Y$_2$AlInN$_4$ (Pmm2) was studied in PET-OMAD-S (machine-learned potential) (remark: doubtful: the cell and its end members may not have kept one structure), where its mixing energy relative to Y$_3$InN$_4$ and Al$_3$InN$_4$ in the Pmmm structure equals 93.39 meV atom⁻¹.